Formula & Symmetry & Method & Result & experiment \\
\hline
hexagonal ErPdAl & - & DFT-PBE & mass density 8.45 g/cc; energy relative to the most stable decomposition products 9 meV per atom; total DOS at the Fermi energy 0.69 per eV per atom & - \\
Zr$_{5}$Ti$_{3}$Mo$_{2}$Cu$_{2}$ & P4/mmm & DFT-r2SCAN & mass density 6.97 g/cc; cohesion energy 5.18 eV/atom; total DOS at the Fermi energy 1.21 per eV per atom & - \\
AuCd & P213 & DFT-r2SCAN & mass density 13.30 g/cc; energy relative to the most stable decomposition products 33 meV per atom; cohesion energy 2.43 eV/atom; total DOS at the Fermi energy 0.28 per eV per atom & AuCd (trigonal, P31m): density 14.02 g/cm³ (298 K, X-ray density, X-ray diffraction) \\
Ti(TeO3)2 & P21 & r²SCAN+rVV10 & mass density 5.28 g/cc; energy relative to the most stable decomposition products 28 meV per atom; cohesion energy 4.87 eV/atom & - \\